Simulation summary

Crystal	Symmetry	Case	Functional	Remark	Result
Ti3Te2	I4/mmm	2D sheet, 1-layer slab	rVV10	-	formation energy per atom -0.39 eV per atom
Ti2Co3Pt3	R-3m	-	r2SCAN	doubtful	D(E) averaged from about 0.4 eV below to about 0.4 eV above EF 0.417 states/eV per atom; spin polarization ratio near the Fermi energy -76.10 %; Hill-averaged shear modulus GH 118.1 GPa; E_Hill 299.5 GPa; C11 413.1 GPa; C12 152.0 GPa
AgCu7	-	(100) film, about 7 Å thick, with Rh for the outermost Ag	r2SCAN	-	vacuum work function 4.61 eV
YAgS2	C2	(100) surface plane, 6.6 Å thick layer	PET-OMAD-S+D3(BJ) (machine-learned potential)	-	specific surface energy 0.92 J/m2